First-principles data

formula; case; theory; remark; quadrupole coupling eQVzz/h of ²⁷Al [MHz]
α-aluminum(III) oxide; yttrium-hydrogen pair (Y_Al–H_i), charge 0, spin 1/2, about C1 symmetry, nucleus: Al with 6 O at 1.87 to 1.97 Å and 1 H at 1.91 Å, 1.91 Å from the atom with the most spin; r²SCAN on HSE06 geometries; "this charge is never the stable one; the sign means little, as η is near 1"; -1.65